Calculated properties

Formula	Symmetry	System	Method	Result
Cd4Hg2SeTe5	P3m1	P substituting for Te (site 5 of 5), 1 in 15	r2SCAN	lattice parameter along the a axis 4.556 Å; lattice parameter c 22.35 Å; mean distance between the dopant and its 4 nearest neighbours 2.484 Å; relative change in mean atomic volume -2.197 %
BaLaPSe	R3m, no. 160	-	HSE06	lattice parameter along the a axis 4.435 Å; lattice parameter c 22.41 Å; volumetric mass density 5.039 g/cm³; ⟨d_NN⟩ 3.087 Å; average distance between P and its 6 nearest neighbours 3.114 Å
Hf₉BiSi₅	Amm2, no. 38	middle pair	r2SCAN	lattice parameter along the a axis 11.12 Å; cell parameter along the b axis 10.03 Å; lattice parameter c 10.14 Å; minimum distance between the two bismuth atoms 3.625 Å
L12 PtNi3	Pm-3m	Li substituting for Ni, 1 in 24	r2SCAN	lattice parameter along the a axis 3.623 Å; mean distance between the dopant and its 12 nearest neighbours 2.574 Å; relative change in mean atomic volume 0.032 %